DFT results

## β-Ga2O3 (space group C2/m), Sn on Ga's site, charge +1, on the Ga site with 6 O at 1.94 to 2.07 Å, atom: Ga with 6 O at 1.92 to 2.13 Å, 3.1 Å from the defect
PBEsol ΔSCF on r²SCAN geometries results
remark: such values missed their lab check, which had only other elements
Ga 2p binding energy shift with respect to the corresponding site in the pristine bulk: 0.44 eV
Ga 2p binding energy minus its site-averaged value in the defect-free lattice: 0.37 eV

## protolytic cleavage of a ligand from AlF3 by (CH3)2NNH2 yielding Al(CH3N(CH3)NH)F2 and HF in the gas phase
ωB97X-D3(BJ) results
ΔSr(T = 298 K, P = 1 bar): -19.9 J/(mol K)
ΣZPE(products) − ΣZPE(reactants): -8.8 kJ/mol

## Ti-doped t-Hf0.5Zr0.5O2 (P42/nmc, 6.25% Ti on cation sites), epitaxially strained to the (001) plane of the polar phase at +1% biaxial strain, in its own lowest-energy orientation, single Hf15Zr15Ti2O64 SQS
r²SCAN+rVV10 results
remark: the tetragonal cell is distorted, and is tetragonal only on average
mean Born dynamical charge of Ti: 5.13 e
mean Born dynamical charge of Hf: 5.26 e
mean Born dynamical charge of Zr: 5.33 e
mean Born dynamical charge of O: -2.64 e

## O3 adsorbed on TiN(111), with a full layer of O in the places of the next N, and H on one O in three, coverage 1.08 per nm², intact
r²SCAN+rVV10 results
remark: an idealized termination; at best metastable, as a reacted form is lower in r2SCAN+rVV10; a bond of the surface opens
q_ads (Bader, net): -1.13 e
adsorbate-induced work-function shift, Δφ: 1.02 eV

## H_i in the interfacial region of SiO2 on Si(110), 7.5 Å into the Si from interface 2, bonded to 2 Si at charge +1, bonded to 1 Si at charge -1
HSE06 results
remark: one site in one model
net spin moment of the cell at charge 0: 1 Bohr magnetons
H–Si bond length, the shortest bond of the H atom, in charge state 0: 1.614 Å
IAO partial charge on H (charge state 0): -0.11 e
largest atomic Hirshfeld spin population, on Si, charge state 0: 0.21 Bohr magnetons

## cation-anion co-doped bulk Al0.75Sc0.25N in the graphite-like hexagonal phase (sheets held planar, Be replacing 4.17% of cations and O replacing 4.17% of anions), σ = 0, single SQS configuration, Al34Sc12Be2N46O2
r²SCAN+rVV10 results
cell volume normalized per cation site: 21.06 Å^3
axial ratio: 1.258

## zinc-blende ZnS(110), with one H2S for each top Zn, a third of them split into SH and H, reaction S-H* + Hf(NMe2)4 → S-Hf(NMe2)3* + HNMe2 (first ligand exchange), 1.22 nm² surface cell
RPBE//r²SCAN+rVV10 results
remark: not checked against measurements; the reference surface relaxed to a lower form
E_ads before reaction (negative = bound): 0.81 eV
overall reaction energy, from separated reactants to separated products: -0.26 eV
reaction energy from separated reactants to separated products, best site found: -0.42 eV
reaction energy from separated reactants to adsorbed products, before desorption: 0.40 eV
energy cost of desorbing the gaseous product from the surface: -0.66 eV

## an adlayer of AlCl on W(110), 1.14 nm² cell
rev-vdW-DF2 results
work function for an areal density of 10.5 adsorbates per nm²: 5.00 eV
adsorbate Bader charge, averaged over the adlayer, at 10.5 adsorbates/nm²: 0.57 e
work function for an areal density of 12.3 adsorbates per nm²: 5.25 eV
adsorbate Bader charge, averaged over the adlayer, at 12.3 adsorbates/nm²: 0.59 e

## gaseous HfH(NMe2)3, name: tris(dimethylamido)hydridohafnium
binary-encounter-Bethe (BEB) theory on Hartree-Fock orbitals with an ωB97M-V threshold results
remark: not checked against measurements; Hartree-Fock's electronic state may differ from DFT's
Maxwellian EII rate coefficient at kT_e = 2 eV: 8.9e-16 m³/s
Maxwellian EII rate coefficient at kT_e = 3 eV: 6.2e-15 m³/s
Maxwellian EII rate coefficient at kT_e = 5 eV: 3.7e-14 m³/s
Maxwellian EII rate coefficient at kT_e = 10 eV: 1.9e-13 m³/s

## Cu (space group Fm-3m, No. 225), substitutional Fe on the Cu site at the 1/2⟨110⟩ edge dislocation, b = 1/2⟨110⟩, line direction ⟨112⟩, slip plane (111), defect spacing of 8.7 Å along the line
RPBE on PBEsol geometries results
remark: the same calculation in r2SCAN missed its lab check; only the best place tried, as it's hardly bound or is repelled
segregation energy to the dislocation, sign chosen so that positive means attraction: -0.01 eV

## isolated neutral Li–Na atom pair, most stable electronic state found within the spin-unrestricted approach
scalar-relativistic r²SCAN results
S² expectation value at an internuclear distance of 1.2 Å: 0.00
S² expectation value at an internuclear distance of 1.3 Å: 0.00
S² expectation value at an internuclear distance of 1.4 Å: 0.00
S² expectation value at an internuclear distance of 1.5 Å: 0.00
S² expectation value at an internuclear distance of 1.6 Å: 0.00
S² expectation value at an internuclear distance of 1.8 Å: 0.00

## the reaction MoCl* → Mo* + Cl* on Si-terminated tetragonal MoSi2(112)
rev-vdW-DF2 results
remark: this method missed its lab check
transition-state energy relative to the adsorbed reactant: 1.07 eV

## a-Si3N4 with 4.3 NH2/nm² and 4.3 NH/nm², reaction N-H* + MoOF4 → N-MoOF3* + HF, at a gas pressure of 10 Pa, in a 1.16 nm² simulation cell
transition-state theory on optB88-vdW//r²SCAN+rVV10 results
remark: r2SCAN+rVV10 missed its lab check on sticking probabilities; its edge-sharing tetrahedra may be unusually reactive; one patch of a glass that a learned potential made; the slab has a lower form; with estimated vibrations
log10 of the rate constant of the reverse reaction in s⁻¹ at 250 °C: 10.3
log10 of the reaction probability at 250 °C: 0.0

## amorphous Al2O3 with 7.2 OH per 100 Å² of surface, reaction O-H* + MoO2Cl2 → O-MoO2Cl* + HCl at a full inhibitor layer of hexamethyldisilazane (bound by SiMe3(NHSiMe3) + H* → SiC3H9* + SiC3H11N; 2.7 per nm²), less one molecule per cell,, at a gas pressure of 10 Pa, in a 1.11 nm² simulation cell
transition-state theory on HSE06-D3(BJ)//r²SCAN+rVV10 results
remark: not checked against measurements; one patch of a glass that a learned potential made; the slab has a lower form; with estimated vibrations
log10 of the net turnover frequency in s⁻¹ at 250 °C, neglecting competing reactions: 1.2
log10 of the net turnover frequency in s⁻¹ at 400 °C, neglecting competing reactions: 0.8
log10 of the net turnover frequency in s⁻¹ at 550 °C, neglecting competing reactions: 0.5

## zinc blende Al0.75Sc0.25N with Mg on 4.17% of the cation sites and O on 4.17% of the anion sites, stress-free, one quasi-random Al34Sc12Mg2N46O2 cell
LDA results
remark: not checked against measurements
total energy relative to the wurtzite structure: 101.1 meV per formula unit

## Ir(CH3C(O)CHC(CH2)O)(acac) adsorbed on Si-terminated IrSi(011) (axes b < a < c), acac: acetylacetonate
RPBE//rev-vdW-DF2 results
remark: the same calculation in rev-vdW-DF2 missed its lab check
formation energy referenced to solid Ir and gas-phase CH4, H2O and H2: 13.18 eV

## wurtzite AlN with Zn replacing Al at the 180° domain wall on (10-10), zigzag inversion domain boundary (IDB*), charge state q = -1, one defect per 93 Å² of wall, planar wall motion
r²SCAN on r²SCAN+rVV10 geometries results
remark: not checked against measurements
domain-wall motion barrier without the defect, for the same wall area: 3.110 eV

## wurtzite GaN with Hf on 18.8% of the cation sites and compensating vacancies on 6.25% of the cation sites, stress-free, one quasi-random Ga36Hf9N48 cell, single domain
PBEsol results
remark: the same calculation in r2SCAN+rVV10 missed its lab check
piezoelectric coefficient d31: -3.4 pm/V
piezoelectric coefficient d15: -4.0 pm/V

## Cr3Si-type RhNb3, r2SCAN-relaxed structure
HSE06 results
ρλ at constant λ: 15.6 ×10⁻¹⁶ Ω m²

## hydroxylated m-ZrO2(-111) with 4.5 bridging OH/nm², band of the bend of OH bonded to two Zr (the 2nd highest in wavenumber of 4 such; one mode per cell) at the reacting site after the step O-H* + MoO2Cl2 → O-MoO2Cl* + HCl, cell area 1.3 nm²
rev-vdW-DF2 results
remark: such values missed their lab check in r2SCAN+rVV10; the product may have lower forms
harmonic normal-mode frequency: 769 cm-1

## amorphous indium gallium zinc oxide with an atomic ratio of In:Ga:Zn = 1:1:4, O atom (neighbours Ga at 1.82 Å (which has 4 O), Zn at 1.97 Å (4 O), In at 2.08 Å (6 O)), sample 4, generated by quenching, no defect introduced, smeared by 1 eV, energy axis anchored to the peak position measured for ZnO
r²SCAN with a full core hole results
remark: such values missed their lab check; a learned potential made the glass
rising-edge energy at 0.25 Mb in the O K-edge absorption spectrum: 531.91 eV
centre of gravity of the oxygen K-edge X-ray absorption spectrum over 528–548 eV: 538.60 eV
oxygen K-edge absorption peak energy (1st of 4 peaks): 534.6 eV
absorption peak position E_peak at the O K edge (peak 2 of 4): 537.2 eV
O K-edge XANES peak position (peak 3 of 4): 541.2 eV
energy of the 4th of 4 peaks in the oxygen K-edge X-ray absorption spectrum: 545.5 eV

## otherwise H-covered Si(001)-2×1 with rebonded SB steps, reaction SiHCl3(g) → SiHCl2* + Cl* (dissociative adsorption; SiHCl2 goes to the Ge atom and Cl to the Si atom) at two neighbouring rebonded atoms at a step's foot (bare Si and bare Ge), 4.73 nm² cell
transition-state theory on HSE06-D3(BJ)//r²SCAN+rVV10 results
remark: r2SCAN+rVV10 missed its lab check on barriers
log10 of the rate constant in s⁻¹ from the adsorbed state at 800 °C: 11.0
log10 of the rate constant in s⁻¹ from the adsorbed state at 1000 °C: 11.1

## V_O + N near the interface of a-Al2O3 on a-InGaZnO4, 2.0 Å from interface 1 on the amorphous Al2O3 side
r²SCAN results
remark: one site in one model; includes a wider rearrangement of the stack; not checked against measurements
binding energy of N relative to a free N atom (positive if bound), charge state +1 before and after binding: 4.00 eV
binding energy of N relative to a free N atom (positive if bound), charge state 0 before and after binding: 4.78 eV

## anatase TiO2 (110) (bulk I41/amd, free-standing slab, 12 cation layers), 25 Å² surface cell, 1 H2O added to each of the top and bottom faces
LDA on r²SCAN+rVV10 geometries results
remark: the same calculation in r2SCAN+rVV10 missed its lab check
surface energy (mean of both faces, relative to the crystal and free H2O at 0 K): 0.27 J m⁻²
[E(slab + n H2O) − E(bare slab) − n E(H2O)]/n: -1.831 eV

## ferroelectric LiTaO3 (space group R3c), In on Li's site
r²SCAN results
d_min(In–O), q = +2: 2.07 Å
In displacement from the ideal lattice site, charge state +2: 0.08 Å
d_min(In–O), q = +1: 2.08 Å
In displacement from the ideal lattice site, charge state +1: 0.05 Å
d_min(In–O), q = 0: 2.29 Å
In displacement from the ideal lattice site, charge state 0: 0.46 Å

## Ru (space group P63/mmc), Ni on Ru's site at the basal ⟨a⟩ edge dislocation, Burgers vector 1/3⟨11-20⟩, line along ⟨1-100⟩, glide plane (0001), one defect per 9.3 Å of line
PBEsol results
nearest-neighbor distance of Ni in the bulk: 2.62 Å
Löwdin charge of Ni in the bulk: 0.43 e

## CdCl + Cl⁺ + 2e⁻ channel in the electron ionization of gas-phase CdCl2
ωB97M-V//ωB97X-D3(BJ) results
remark: not checked against measurements
thermochemical threshold at 0 K: 16.95 eV

## Pca2_1 HfO2 with 12.5 cat.% Al clustered on adjacent cation sites and compensating V_O on 3.12% of O sites, Hf28Al4O62 periodic cell, no epitaxial constraint, relaxed lattice
r²SCAN+rVV10 results
average clamped static dielectric constant: 19.9
static k value along the long a-axis at fixed strain: 17.3
κ along b (static, fixed strain): 21.2
polar-axis (c) static dielectric constant, strain-clamped: 21.3

## single O atom inserted into amorphous Ti35Al15N50, zero-point energy omitted, average of the model structures
r²SCAN results
remark: not checked against measurements; the glass itself settled at a saddle, which makes this unsure; leaves out a cell with no converged saddle; for H in metallic glasses such barriers are mostly above the measured ones; a learned potential made the glass
permeation activation energy EP per atom relative to O2 gas in its triplet state: -1.83 eV

## 2×1-reconstructed Si(001) with unrebonded SB steps, otherwise H-terminated, reaction CH3* + H* → CH4(g) (recombinative desorption) at two neighbouring atoms of a step's edge (Si-CH3 and Si-H), 4.73 nm² surface cell
r²SCAN+rVV10 results
remark: not checked against measurements; a state with two lone dangling bonds may have a lower, spin-polarized form; its electronic state is in doubt
reaction energy to the separated products: 1.95 eV
reaction energy with products still adsorbed: 1.81 eV
energy cost of desorbing the gaseous product from the surface: 0.14 eV

## gaseous SnCl3(NEt2)
PBE0-D3(BJ) results
μ: 3.51 D
HOMO level: -7.08 eV
calculated ε_LUMO − ε_HOMO: 4.87 eV
zero-point correction: 374.1 kJ/mol
standard entropy S° at 298 K: 495 J/(mol K)
ω of the strongest IR band (harmonic): 382 cm-1

## reaction Mo((CH3)3CN)2(C2H4)Cl* → Mo((CH3)3CN)2Cl* + C2H4* on Mo(110)
optB88-vdW//rev-vdW-DF2 results
remark: the same calculation in rev-vdW-DF2 missed its lab check
transition-state energy relative to the adsorbed reactant: 0.18 eV